Simulation summary

HSE06 predicts that a vacancy of Si in beta-Si3N4 [P63/m] (net spin 0 μB at charge -2 and 1 μB at charge -3) (remark: a lower electronic state was found; other motions may carry the capture; one vibration describes it poorly; such barriers missed their lab check, and real ones can be far lower) has an Eb (Marcus), hole capture, q = -3 of 0.01 eV.
r2SCAN gives a carbon interstitial (C_i) in m-hafnium oxide (net spin 1 μB at charge +3 and 0 μB at charge +2, in a metastable form at charge +3) (remark: one charge is never the lowest (negative U); the host also self-traps holes; from an extrapolated curve; such barriers missed their lab check, and real ones can be far lower) an Eb (Marcus), hole capture, q = +2 of 0.20 eV.
HISS gives the scandium-vacancy pair (Sc_Ga–V_Ga) in wurtzite gallium nitride (net spin 2 μB at charge -1 and 1 μB at charge -2) (remark: such barriers missed their lab check, and real ones can be far lower) a Marcus activation energy for electron capture by the defect in charge state -1 of 0.41 eV and an Eb (Marcus), hole capture, q = -2 of 0.81 eV.
DD-r2SCAN predicts that a fluorine atom occupying a carbon lattice site (F_C) in 4H-silicon carbide (on the quasi-cubic site of C, net spin 1 μB at charge +2 and 0 μB at charge +1) (remark: one charge is never the lowest (negative U); other motions may carry the capture; such barriers missed their lab check, and real ones can be far lower) has a Marcus activation energy for electron capture by the defect in charge state +2 of 0.58 eV.
DD-r2SCAN predicts that a calcium interstitial (Ca_i) in diamond cubic silicon [#227] (net spin 0 μB at charge +2 and 1 μB at charge +1) (remark: such barriers missed their lab check, and real ones can be far lower) has a Marcus activation energy for electron capture by the defect in charge state +2 of 0.83 eV.
DD-r2SCAN gives a zirconium monovacancy (V_Zr) in ordered Hf0.5Zr0.5O2 [#7] (net spin 0 μB at charge 0 and 1 μB at charge -1) (remark: the same atoms are lower as another defect; a lower electronic state was found; one vibration describes it poorly; the carrier changes its orbital on the way; such barriers missed their lab check, and real ones can be far lower) a Marcus activation energy for electron capture by the defect in charge state 0 of 0.11 eV.
DD-r2SCAN predicts that Sn on Si's site next to a vacancy of O in alpha-quartz SiO2 [P3221] (net spin 0 μB at charge 0 and 1 μB at charge -1) (remark: such barriers missed their lab check, and real ones can be far lower) has a Marcus activation energy for electron capture by the defect in charge state 0 of 0.03 eV.
HSE06 gives a bromine atom occupying an oxygen lattice site (Br_O) in sapphire (alumina) (net spin 1 μB at charge +2 and 0 μB at charge +1, in a metastable form at charge +2) (remark: one charge is never the lowest (negative U); from an extrapolated curve; such barriers missed their lab check, and real ones can be far lower) an Eb (Marcus), hole capture, q = +1 of 0.22 eV.
DD-r2SCAN gives a tellurium atom occupying an oxygen lattice site (Te_O) in monoclinic gallium oxide (on the O site with 3 Ga neighbours at a mean 1.91 Å, net spin 1 μB at charge +5 and 0 μB at charge +4) (remark: it has rearranged away from the named sites; one charge is never the lowest (negative U); the same atoms are lower as another defect; an unsure charge correction; such barriers missed their lab check, and real ones can be far lower) a Marcus activation energy for electron capture by the defect in charge state +5 of 1.03 eV.
HSE06 predicts that Sn on Ge's site next to interstitial H in diamond-cubic Ge [Fd-3m] (net spin 0 μB at charge +1 and 1 μB at charge 0, in a metastable form at charge +1) (remark: one charge is never the lowest (negative U); the pair isn't bound at some charges; one charge would lose its carrier to a band; such barriers missed their lab check, and real ones can be far lower) has a Marcus activation energy for electron capture by the defect in charge state +1 of 2.44 eV, a classical hole capture barrier at charge 0 from the configuration coordinate diagram of 0.09 eV and an Eb (Marcus), hole capture, q = 0 of 0.10 eV.
DD-r2SCAN gives interstitial H next to interstitial O in InGaZnO4 [P2/m] (with its cations ordered, net spin 1 μB at charge +2 and 0 μB at charge +1, in a metastable form at charge +1) (remark: the pair isn't bound at some charges; one vibration describes it poorly; from an extrapolated curve; such barriers missed their lab check, and real ones can be far lower) a Marcus activation energy for electron capture by the defect in charge state +2 of 0.38 eV, a classical hole capture barrier at charge +1 from the configuration coordinate diagram of 0.05 eV and an Eb (Marcus), hole capture, q = +1 of 0.03 eV.
HISS gives an osmium atom occupying a zirconium lattice site (Os_Zr) in monoclinic zirconia (net spin 0 μB at charge -2 and 1 μB at charge -3, in a metastable form at charge -2) (remark: a lower electronic state was found; one charge is never the lowest (negative U); one vibration describes it poorly; the host also self-traps holes; from an extrapolated curve; such barriers missed their lab check, and real ones can be far lower) an Eb (Marcus), hole capture, q = -3 of 0.70 eV.